{"formula": "ZnCu2GeS2Te2", "sg": "#5", "case": "(001) biaxial strain, ε = +2.4%", "xc": "HSE06", "theoretical band gap [eV]": 1.02}